First-principles data

* amorphous In-Ga-Zn oxide (In:Ga:Zn = 2:1:3), In atom (bonded to 6 O; 3.85 Å from the defect) at an O vacancy holding two H (charge 0; as two H on metals; the missing O was bonded to 1 In, 1 Ga and 2 Zn; nearest metals Ga at 1.9 Å, Zn at 2.1 Å, Zn at 2.1 Å, In at 2.4 Å and Zn at 3.3 Å): r2SCAN (remark: not checked against measurements; a learned potential made the glass; with the core hole its sign may differ) initial-state In 1s core-level binding energy shift relative to the In average in the defect-free film 0.33 eV, initial-state In 1s core-level binding energy shift relative to the same atom in the defect-free structure -0.10 eV
* amorphous InGaZnO4 (cooled at 3 K/ps), In atom (with a share of the trapped electrons; neighbours O at 2.12, 2.23, 2.25 and 2.41 Å; nearest metal Zn at 2.58 Å; 1.67 Å from the defect) at an O vacancy (charge 0; the missing O was bonded to 1 In, 1 Ga and 1 Zn; nearest metals In at 1.7 Å, Zn at 2.0 Å, Ga at 2.1 Å, Zn at 2.8 Å and Ga at 3.1 Å): r2SCAN (remark: not checked against measurements; a learned potential made the glass; it may ionize in a larger cell; with the core hole its sign may differ) initial-state In 1s core-level binding energy shift relative to the In average in the defect-free film 0.08 eV, initial-state In 1s core-level binding energy shift relative to the same atom in the defect-free structure -0.35 eV
* In-Ga-Zn oxide (amorphous, 2:1:1 metal atomic ratio), In atom (with a share of the trapped electrons; neighbours O at 2.18, 2.27, 2.27, 2.30 and 2.37 Å; nearest metal In at 3.07 Å; 2.76 Å from the defect) at interstitial H (charge -1; as a hydroxyl; nearest metals Ga at 2.5 Å, Ga at 2.6 Å, In at 2.8 Å, Ga at 3.1 Å and Ga at 3.1 Å): r2SCAN (remark: not checked against measurements; a learned potential made the glass; it may ionize in a larger cell; metals trap two of the electrons, and in HSE06 such forms are almost never as stable as charge +1; includes a lasting rearrangement of the glass; without the cell's charged background, about 0.2 eV higher per unit of positive charge; with the core hole its sign may differ) initial-state In 1s core-level binding energy shift relative to the In average in the defect-free film 0.38 eV, initial-state In 1s core-level binding energy shift relative to the same atom in the defect-free structure 0.07 eV
* amorphous In-Zn mixed oxide with a molar In-to-Zn ratio of 1:1, In atom (bonded to 5 O and 1 H; to 5 O without the defect; 1.93 Å from the defect) at interstitial H (charge -1; as H on metal; nearest metals Zn at 1.8 Å, In at 1.9 Å, Zn at 2.0 Å, Zn at 3.0 Å and In at 3.1 Å): r2SCAN (remark: not checked against measurements; a learned potential made the glass; it may ionize in a larger cell; usually not the lowest form at this charge; without the cell's charged background, about 0.2 eV higher per unit of positive charge; with the core hole its sign may differ) initial-state In 1s core-level binding energy shift relative to the In average in the defect-free film -0.55 eV, initial-state In 1s core-level binding energy shift relative to the same atom in the defect-free structure -0.31 eV
* In-Ga-Zn oxide (amorphous, 2:2:1 metal atomic ratio), In atom (bonded to 5 O and 1 H; to 5 O without the defect; 2.03 Å from the defect) at interstitial H (charge -1; as H on metal; nearest metals Zn at 1.6 Å, In at 2.0 Å, In at 3.3 Å, Ga at 3.4 Å and In at 3.6 Å): r2SCAN (remark: not checked against measurements; a learned potential made the glass; usually not the lowest form at this charge; includes a lasting rearrangement of the glass; without the cell's charged background, about 0.2 eV higher per unit of positive charge; with the core hole its sign may differ) initial-state In 1s core-level binding energy shift relative to the In average in the defect-free film 0.57 eV, initial-state In 1s core-level binding energy shift relative to the same atom in the defect-free structure 0.16 eV
* In2O3 in the amorphous state, In atom (bonded to 5 O; 3.81 Å from the defect) at an O vacancy (charge +2; the missing O was bonded to 3 In; nearest metals In at 2.2 Å, In at 2.4 Å, In at 2.6 Å, In at 3.2 Å and In at 3.6 Å): r2SCAN (remark: not checked against measurements; a learned potential made the glass; without the cell's charged background, about 0.2 eV higher per unit of positive charge; with the core hole its sign may differ) initial-state In 1s core-level binding energy shift relative to the In average in the defect-free film 0.03 eV, initial-state In 1s core-level binding energy shift relative to the same atom in the defect-free structure 0.03 eV
* In-Ga-Zn oxide (amorphous, 2:1:2 metal atomic ratio), In atom (bonded to 6 O; 3.20 Å from the defect) at an O vacancy holding one H (charge +1; as H on metal; the missing O was bonded to 2 Ga and 1 Zn; nearest metals Ga at 1.8 Å, Zn at 2.1 Å, Ga at 2.3 Å, Zn at 2.9 Å and In at 3.2 Å): r2SCAN (remark: not checked against measurements; a learned potential made the glass; without the cell's charged background, about 0.2 eV higher per unit of positive charge; with the core hole its sign may differ) initial-state In 1s core-level binding energy shift relative to the In average in the defect-free film 0.04 eV, initial-state In 1s core-level binding energy shift relative to the same atom in the defect-free structure -0.03 eV
* In-Ga-Zn oxide (amorphous, 5:1:3 metal atomic ratio), In atom (bonded to 6 O; 3.05 Å from the defect) at interstitial H (charge +1; as a hydroxyl; nearest metals In at 2.5 Å, In at 2.5 Å, In at 3.0 Å, In at 3.0 Å and In at 3.0 Å): r2SCAN (remark: not checked against measurements; a learned potential made the glass; without the cell's charged background, about 0.2 eV higher per unit of positive charge; with the core hole its sign may differ) initial-state In 1s core-level binding energy shift relative to the In average in the defect-free film -0.30 eV, initial-state In 1s core-level binding energy shift relative to the same atom in the defect-free structure 0.12 eV
* In-Ga-Zn oxide (amorphous, 4:1:1 metal atomic ratio), In atom (bonded to 5 O; 3.90 Å from the defect) at interstitial H (charge -1; as a hydroxyl; nearest metals In at 2.3 Å, Zn at 2.4 Å, In at 2.6 Å, In at 2.7 Å and In at 3.4 Å): r2SCAN (remark: not checked against measurements; a learned potential made the glass; it may ionize in a larger cell; metals trap two of the electrons, and in HSE06 such forms are almost never as stable as charge +1; includes a lasting rearrangement of the glass; without the cell's charged background, about 0.2 eV higher per unit of positive charge; with the core hole its sign may differ) initial-state In 1s core-level binding energy shift relative to the In average in the defect-free film -0.03 eV, initial-state In 1s core-level binding energy shift relative to the same atom in the defect-free structure 0.00 eV
* amorphous In-Ga mixed oxide with a molar In-to-Ga ratio of 3:1, In atom (bonded to 6 O; 2.46 Å from the defect) at interstitial H (charge -1; as H on metal; nearest metals In at 1.8 Å, In at 2.2 Å, In at 2.5 Å, In at 3.0 Å and In at 3.1 Å): r2SCAN (remark: not checked against measurements; a learned potential made the glass; usually not the lowest form at this charge; without the cell's charged background, about 0.2 eV higher per unit of positive charge; with the core hole its sign may differ) initial-state In 1s core-level binding energy shift relative to the In average in the defect-free film 0.03 eV, initial-state In 1s core-level binding energy shift relative to the same atom in the defect-free structure 0.05 eV
* amorphous In-Ga-Zn oxide (In:Ga:Zn = 3:1:1), In atom (bonded to 4 O; to 5 O without the defect; 2.70 Å from the defect) at an O vacancy (charge +2; the missing O was bonded to 3 In and 1 Ga; nearest metals Ga at 2.1 Å, In at 2.5 Å, In at 2.5 Å, In at 2.7 Å and In at 3.3 Å): r2SCAN (remark: not checked against measurements; a learned potential made the glass; without the cell's charged background, about 0.2 eV higher per unit of positive charge; with the core hole its sign may differ) initial-state In 1s core-level binding energy shift relative to the In average in the defect-free film 0.71 eV, initial-state In 1s core-level binding energy shift relative to the same atom in the defect-free structure 0.20 eV
* amorphous In-Ga-Zn oxide (In:Ga:Zn = 1:3:2), In atom (bonded to 5 O; 2.97 Å from the defect) at an O vacancy (charge +2; the missing O was bonded to 2 In and 1 Ga; nearest metals Ga at 2.0 Å, Ga at 2.4 Å, In at 2.4 Å, In at 3.0 Å and Ga at 3.0 Å): r2SCAN (remark: not checked against measurements; a learned potential made the glass; includes a lasting rearrangement of the glass; without the cell's charged background, about 0.2 eV higher per unit of positive charge; with the core hole its sign may differ) initial-state In 1s core-level binding energy shift relative to the In average in the defect-free film -0.08 eV, initial-state In 1s core-level binding energy shift relative to the same atom in the defect-free structure 0.00 eV